At the DFT-HSE06 level, copper incorporated on the yttrium sublattice in bixbyite yttria (charge 0, spin 1, on the Y site with 6 O at a mean 2.28 Å, about S6 symmetry, nucleus: Y with 6 O at 2.24 to 2.33 Å, 3.97 Å from the atom with the most spin, mean of 6 alike) (remark: hardly checked against measurements for such a metal; the isotropic part lacks core polarization) shows a ⁸⁹Y principal hyperfine coupling constant (smallest in magnitude) of -0.74 MHz, an intermediate-magnitude principal component of A(⁸⁹Y) of -0.78 MHz and an yttrium-89 principal hyperfine coupling of greatest magnitude of -1.91 MHz.